The reaction ZnEt2 → ZnEt* + Et* (dissociative adsorption) on bare (10-10)-oriented wurtzite ZnO substrate (1.34 nm² cell) was studied in r2SCAN+rVV10, where its transition-state interatomic distance of the Zn–O bond made in the reaction equals 3.23 Å, its transition-state interatomic distance of the C–Zn bond made in the reaction equals 2.02 Å, its transition-state interatomic distance of the Zn–C bond broken in the reaction equals 2.60 Å and its lower bound on ν_imag at the transition state equals 25 cm⁻¹.